Formula, Space group, System, Theory, Remark, Substitution energy [eV]
Al2SeS, R3m, "P substituting for S (site 1 of 2), 1 in 8", MACE-MPA-0+D3(BJ) (machine-learned potential), -, 1.58
Ca1 Ge2, P3̄m1, "Ca-site Na (Na(Ca)), 1 of 9 replaced", DFT-LDA, doubtful, 1.10
C6 Nb1 Si5, P3m1, "C-site P (P(C)) (site 4 of 6), 1 of 24 replaced", GGA-PBEsol, -, 1.42
CaCu2O3, Pmmn, "Al substituting for Cu, 1 in 8", PBE+D3(BJ), doubtful: it includes the strain energy of another functional's geometry, -4.62
ordered Sr₀.₅Ca₀.₅TiO₃, I4̄2m, "Sr-site Ba (Ba(Sr)), 1 of 4 replaced", GGA-PBE, doubtful, 0.52
C4 Si2 Ta1 Ti1, P3m1, "Ti-site vanadium, 1 of 4 replaced", GGA-PBE, -, 0.66
Si5C, I-4m2, "Co substituting for Si (site 2 of 3), 1 in 45", r2SCAN meta-GGA, doubtful: this method may have relaxed the cell to another structure than the given one, 0.61
AlB2-type HfB2, P6/mmm, "Ga substituting for B, 1 in 16", GGA-PBEsol, -, 3.22